{"formula": "hydrogenated amorphous silicon carbonitride (SiCN:H) with 39% H (modelled as Si36N22C28H54)", "case": "reaction Si-H + HCl → Si-Cl + H2 of one molecule with one Si-H bond, at one 1.5 Å bond picked for a low product, with the attacked Si bonded to 1 H, 1 N and 2 C, and the leaving H to 1 Si, with the molecule beside it, before it reacts", "xc": "r2SCAN+rVV10", "remark": "the glass is a bond-switching model", "distance between the attacked Si and the leaving H [Å]": 1.49, "Si(attacked)–Cl(molecule) distance [Å]": 7.00, "Cl(molecule)–H(transferred) distance [Å]": 1.28, "interatomic distance from the departing H to the transferring H [Å]": 6.64}
{"formula": "hydrogenated amorphous silicon nitride (SiN:H) with 20% H (modelled as Si44N62H26)", "case": "reaction Si-H + HF → Si-F + H2 of one molecule with one Si-H bond, at one 1.48 Å bond picked for a low transition state, with the attacked Si bonded to H at 1.48, N at 1.69, N at 1.72 and N at 1.78 Å, and the leaving H to 1 Si, with the molecule beside it, before it reacts", "xc": "r2SCAN+rVV10", "remark": "the glass is a bond-switching model", "distance between the attacked Si and the leaving H [Å]": 1.48, "Si(attacked)–F(molecule) distance [Å]": 5.08, "F(molecule)–H(transferred) distance [Å]": 1.01, "interatomic distance from the departing H to the transferring H [Å]": 3.84}